Computed values

LC-ωPBE-D3(BJ)/SMD//B3LYP-D4 predicts that the aqueous cleavage of the Si-Si bond of Si(SiH3)(PH2)(OH)-SiH3 (a cluster model of silicon with phosphorus) by water (3 further explicit waters, in pure water, associative path) (remark: this method missed its lab check; the change with temperature is unreliable) has a log10 of the Eyring rate per bond in s⁻¹ (80 °C, in pure water) of -6.5 and a log10 of the Eyring rate per bond in s⁻¹ (160 °C, in pure water) of -4.6.